Simulation summary

r2SCAN with HSE06 band edges predicts that a Si-for-N substitution in pyrite-type GeN2 [No. 205] (at the chemical potentials of the host's decomposition phases) has a defect formation energy ΔH_D,q (q = +3, E_F = E_V) of 6.87 eV, a defect formation energy ΔH_D,q (q = +2, E_F = E_V) of 6.94 eV, a defect formation energy ΔH_D,q (q = +1, E_F = E_V) of 7.26 eV, a defect formation energy ΔH_D,q (q = 0, E_F = E_V) of 8.05 eV and a defect formation energy ΔH_D,q (q = -1, E_F = E_V) of 9.14 eV. r2SCAN+rVV10 with HSE06 band edges predicts that a Se vacancy defect in Cu2CdSiTe2Se2 [No. 42] (in the growth limit that most favours this defect) has a defect formation energy ΔH_D,q (q = +2, E_F = E_V) of 2.74 eV, a defect formation energy ΔH_D,q (q = 0, E_F = E_V) of 1.99 eV, a defect formation energy ΔH_D,q (q = -2, E_F = E_V) of 3.89 eV, a defect formation energy ΔH_D,q (q = -3, E_F = E_V) of 5.49 eV and a defect formation energy ΔH_D,q (q = -4, E_F = E_V) of 6.99 eV.